Pr₂TmCuS₅ in Cmc2₁, orthorhombic / r2SCAN shifted to the HSE06 gap / refractive index at long wavelengths 2.85 / electronic permittivity 8.13 / refractive index at 589 nm 2.73 / birefringence at long wavelengths 0.084 / birefringence at 589 nm 0.326 / onset of direct absorption at 1 per μm 1.35 eV
TlCuPuSe3 in Cmcm / r2SCAN+rVV10 shifted to the HSE06 gap / refractive index at long wavelengths 3.22 / electronic permittivity 10.4 / refractive index at 589 nm 2.52 / birefringence at long wavelengths 0.605 / birefringence at 589 nm 0.602 / onset of direct absorption at 1 per μm 1.29 eV
ZnPaCl₆ in C2/m, monoclinic / r2SCAN+rVV10 shifted to the HSE06 gap / refractive index at long wavelengths 1.82 / electronic permittivity 3.29 / refractive index at 589 nm 1.84 / birefringence at long wavelengths 0.062 / birefringence at 589 nm 0.069 / Abbe number 39
K₂NaAlSb₂ in Ibam, orthorhombic / r2SCAN+rVV10 shifted to the HSE06 gap / refractive index at long wavelengths 2.68 / electronic permittivity 7.19 / refractive index at 589 nm 3.31 / birefringence at long wavelengths 0.164 / birefringence at 589 nm 0.287 / onset of direct absorption at 1 per μm 2.10 eV
C₄H₈CuF₂N₂O₂ in P2₁/c, monoclinic / r2SCAN+rVV10 shifted to the HSE06 gap / refractive index at long wavelengths 1.59 / electronic permittivity 2.54 / refractive index at 589 nm 1.61 / birefringence at long wavelengths 0.113 / birefringence at 589 nm 0.120 / Abbe number 48
C₁₄H₁₈O₄ in P2₁, monoclinic / r2SCAN+rVV10 shifted to the HSE06 gap / refractive index at long wavelengths 1.66 / electronic permittivity 2.77 / refractive index at 589 nm 1.69 / birefringence at long wavelengths 0.105 / birefringence at 589 nm 0.119 / Abbe number 32
ScIn₃S₆ in P2₁/m, monoclinic / r2SCAN shifted to the HSE06 gap / refractive index at long wavelengths 2.81 / electronic permittivity 7.90 / refractive index at 589 nm 3.15 / birefringence at long wavelengths 0.123 / birefringence at 589 nm 0.238 / onset of direct absorption at 1 per μm 2.30 eV
Cs2LiRhH6 in P-3m1 / r2SCAN shifted to the HSE06 gap / refractive index at long wavelengths 1.80 / electronic permittivity 3.23 / refractive index at 589 nm 1.84 / birefringence at long wavelengths 0.022 / birefringence at 589 nm 0.027 / Abbe number 26
Na₅NbS₄Cl₂ in Amm2, orthorhombic / r2SCAN+rVV10 shifted to the HSE06 gap / refractive index at long wavelengths 1.95 / electronic permittivity 3.81 / refractive index at 589 nm 2.06 / birefringence at long wavelengths 0.052 / birefringence at 589 nm 0.068 / Abbe number 11
AgBi₃O₆ in P2/m, monoclinic / r2SCAN shifted to the HSE06 gap / refractive index at long wavelengths 2.64 / electronic permittivity 6.97 / refractive index at 589 nm 2.62 / birefringence at long wavelengths 0.331 / birefringence at 589 nm 0.660 / onset of direct absorption at 1 per μm 1.66 eV
Na₂ThAs₂ in P3̄m1, trigonal / r2SCAN+rVV10 shifted to the HSE06 gap / refractive index at long wavelengths 3.01 / electronic permittivity 9.06 / refractive index at 589 nm 4.24 / birefringence at long wavelengths 0.374 / birefringence at 589 nm 0.948 / onset of direct absorption at 1 per μm 2.09 eV
C₆H₄Br₂O₂S in Cc, monoclinic / r2SCAN+rVV10 shifted to the HSE06 gap / refractive index at long wavelengths 1.85 / electronic permittivity 3.41 / refractive index at 589 nm 1.90 / birefringence at long wavelengths 0.121 / birefringence at 589 nm 0.138 / Abbe number 22
Pa₂Br₅ in P2₁/m, monoclinic / r2SCAN+rVV10 shifted to the HSE06 gap / refractive index at long wavelengths 2.92 / electronic permittivity 8.54 / refractive index at 589 nm 2.43 / birefringence at long wavelengths 0.990 / birefringence at 589 nm 1.537 / onset of direct absorption at 1 per μm 1.21 eV
CaCrO₄·H₂O in Pbca, orthorhombic / r2SCAN shifted to the HSE06 gap / refractive index at long wavelengths 1.94 / electronic permittivity 3.76 / refractive index at 589 nm 2.01 / birefringence at long wavelengths 0.063 / birefringence at 589 nm 0.068 / Abbe number 19
V₅W₃O₂₀ in P1̄, triclinic / r2SCAN+U shifted to the HSE06 gap / refractive index at long wavelengths 2.25 / electronic permittivity 5.06 / refractive index at 589 nm 2.75 / birefringence at long wavelengths 0.161 / birefringence at 589 nm 0.747 / onset of direct absorption at 1 per μm 1.96 eV
FrMnAtO₆ in P312, trigonal / r2SCAN+U shifted to the HSE06 gap / refractive index at long wavelengths 2.05 / electronic permittivity 4.22 / refractive index at 589 nm 2.18 / birefringence at long wavelengths 0.193 / birefringence at 589 nm 0.256 / onset of direct absorption at 1 per μm 2.81 eV
K₂Fe₂CrSe₄ in C2/m, monoclinic / r2SCAN shifted to the HSE06 gap / refractive index at long wavelengths 2.64 / electronic permittivity 6.98 / refractive index at 589 nm 2.57 / birefringence at long wavelengths 0.735 / birefringence at 589 nm 0.630 / onset of direct absorption at 1 per μm 1.53 eV
Cu2Cr2O7 in Fdd2 / r2SCAN+U shifted to the HSE06 gap / refractive index at long wavelengths 2.74 / electronic permittivity 7.48 / refractive index at 589 nm 3.56 / birefringence at long wavelengths 0.102 / birefringence at 589 nm 0.156 / onset of direct absorption at 1 per μm 2.24 eV
CsCo₂ScCl₈ in C2/m, monoclinic / r2SCAN+U+rVV10 shifted to the HSE06 gap / refractive index at long wavelengths 1.74 / electronic permittivity 3.03 / refractive index at 589 nm 1.78 / birefringence at long wavelengths 0.034 / birefringence at 589 nm 0.038 / Abbe number 30
Rb4NaCu3F12 in I4/mmm / r2SCAN shifted to the HSE06 gap / refractive index at long wavelengths 2.11 / electronic permittivity 4.47 / birefringence at long wavelengths 0.612 / birefringence at 589 nm 0.982 / onset of direct absorption at 1 per μm 1.61 eV / theoretical onset above band gap 0.00 eV
BaB₂Te₂S₆ in P1̄, triclinic / r2SCAN+rVV10 shifted to the HSE06 gap / refractive index at long wavelengths 2.71 / electronic permittivity 7.33 / refractive index at 589 nm 2.89 / birefringence at long wavelengths 1.191 / birefringence at 589 nm 2.126 / onset of direct absorption at 1 per μm 1.32 eV
K₂VBr₄Cl₂ in C2/m, monoclinic / r2SCAN+U+rVV10 shifted to the HSE06 gap / refractive index at long wavelengths 2.08 / electronic permittivity 4.33 / refractive index at 589 nm 2.53 / birefringence at long wavelengths 0.119 / birefringence at 589 nm 0.484 / onset of direct absorption at 1 per μm 2.12 eV
Cs2TeBr4Cl2 in I4/mmm / r2SCAN+rVV10 shifted to the HSE06 gap / refractive index at long wavelengths 2.13 / electronic permittivity 4.52 / refractive index at 589 nm 2.30 / birefringence at long wavelengths 0.156 / birefringence at 589 nm 0.248 / Abbe number 7.0
Cs₂RuCl₆ in Fm3̄m, cubic / r2SCAN+rVV10 shifted to the HSE06 gap / refractive index at long wavelengths 1.94 / electronic permittivity 3.76 / refractive index at 589 nm 1.79 / onset of direct absorption at 1 per μm 1.90 eV / theoretical onset above band gap 0.16 eV / onset of direct absorption at 10 per μm 1.96 eV